reaction step Ta(CH<sub>3</sub>O)<sub>5</sub>(NH<sub>3</sub>)(ad) → Ta(CH<sub>3</sub>OH)(CH<sub>3</sub>O)<sub>4</sub>(NH<sub>2</sub>)(ad) over ε-TaN(10-11) with nitrogen termination / harmonic transition-state theory on r²SCAN+rVV10//rev-vdW-DF2 (remark: the same calculation in rev-vdW-DF2 missed its lab check on barriers; the barrier may be too low, as DFT didn't follow the whole path; a much lower path may exist) / log10 of the forward rate constant in s⁻¹ (200 °C): -5.6 / log10 of the forward rate constant in s⁻¹ (300 °C): -2.4 / log10 of the forward rate constant in s⁻¹ (400 °C): -0.1 / log10 of the backward rate constant in s⁻¹ (300 °C): 2.8